{"formula": "LaTeI", "sg": "#62", "case": "spin polarization neglected", "xc": "r2SCAN+rVV10", "formation energy per atom [eV/atom]": -1.76}
{"formula": "PdICl", "sg": "#7", "xc": "rev-vdW-DF2", "formation energy per atom [eV/atom]": -0.39}
{"formula": "Cu2O(PO4)", "sg": "C2/c", "xc": "r²SCAN", "formation energy per atom [eV/atom]": -1.39}
{"formula": "NbMoIr2", "sg": "#25", "xc": "r²SCAN", "formation energy per atom [eV/atom]": -0.42}
{"formula": "Rb2TlAgBr6", "sg": "Fm-3m", "xc": "r²SCAN", "formation energy per atom [eV/atom]": -1.16}
{"formula": "Na2Li5F7", "sg": "P-1", "xc": "r2SCAN+rVV10", "formation energy per atom [eV/atom]": -3.08}
{"formula": "Nd3Tl", "sg": "Pm-3m", "xc": "PBE", "formation energy per atom [eV/atom]": -0.21}
{"formula": "SrAlPbH", "sg": "#164", "xc": "r2SCANh", "formation energy per atom [eV/atom]": -0.48}
{"formula": "AlB2", "sg": "#191", "xc": "PBE", "formation energy per atom [eV/atom]": -0.04, "experimental value": "formation enthalpy = -67 kJ/mol (hexagonal)"}
{"formula": "cubic K3ScF6", "sg": "Fm-3m", "xc": "r2SCAN+rVV10", "formation energy per atom [eV/atom]": -3.55}
{"formula": "Cs3Rb2OBr3", "sg": "#123", "xc": "r2SCAN+rVV10", "formation energy per atom [eV/atom]": -1.73}
{"formula": "MgZnO2", "sg": "#166", "xc": "r²SCAN", "formation energy per atom [eV/atom]": -2.27}
{"formula": "ScNiAl6", "sg": "#166", "xc": "r²SCAN", "formation energy per atom [eV/atom]": -0.15}
{"formula": "Na4PdSe2S", "sg": "#12", "xc": "optB86b-vdW", "formation energy per atom [eV/atom]": -0.87}
{"formula": "TaB", "sg": "#141", "xc": "PBE", "formation energy per atom [eV/atom]": -0.80}
{"formula": "Cs2WS4", "sg": "#40", "xc": "r2SCAN+rVV10", "formation energy per atom [eV/atom]": -1.15}
{"formula": "Li3OsO4", "sg": "#13", "xc": "r²SCAN", "formation energy per atom [eV/atom]": -1.79}
{"formula": "Rb2CoO3", "sg": "Cmcm", "xc": "HSE06", "formation energy per atom [eV/atom]": -1.29}
{"formula": "CsCuHfTe2S", "sg": "#63", "xc": "r2SCAN+rVV10", "formation energy per atom [eV/atom]": -1.09}
{"formula": "Sb2O3", "sg": "#14", "xc": "r²SCAN", "formation energy per atom [eV/atom]": -1.39, "experimental value": "Sb4O6 (senarmontite, cubic, Fd-3m): formation enthalpy = -336.8 kcal/mol (298 K)"}
{"formula": "HfTaMo2", "sg": "#225", "xc": "PBE", "formation energy per atom [eV/atom]": -0.07}
{"formula": "Sc7NI12", "sg": "#148", "xc": "r2SCAN+rVV10", "formation energy per atom [eV/atom]": -1.38}
{"formula": "Fe11O16", "sg": "#5", "xc": "r2SCAN+U", "formation energy per atom [eV/atom]": -1.64}
{"formula": "NbNiSi", "sg": "#62", "xc": "PBE", "formation energy per atom [eV/atom]": -0.73}
{"formula": "Mg3Fe3O8", "sg": "C2/m", "xc": "r2SCAN+U", "formation energy per atom [eV/atom]": -2.18}
{"formula": "BaCe2CoS5", "sg": "#140", "xc": "r²SCAN", "formation energy per atom [eV/atom]": -2.03}
{"formula": "NiIrPS3", "sg": "#4", "xc": "r2SCAN+rVV10", "formation energy per atom [eV/atom]": -0.59}
{"formula": "Ba2BiH", "sg": "#129", "xc": "r2SCAN+rVV10", "formation energy per atom [eV/atom]": -1.05}
{"formula": "Ag2Cu2O3", "sg": "I41/amd", "xc": "r2SCAN+rVV10", "formation energy per atom [eV/atom]": -0.52}
{"formula": "K2HgO2", "sg": "I4/mmm", "xc": "r²SCAN", "formation energy per atom [eV/atom]": -1.20}
{"formula": "Ca3Y4Te9", "sg": "#166", "xc": "r2SCAN+rVV10", "formation energy per atom [eV/atom]": -1.73}
{"formula": "BaPt2O3", "sg": "#65", "xc": "r2SCAN+rVV10", "formation energy per atom [eV/atom]": -1.17}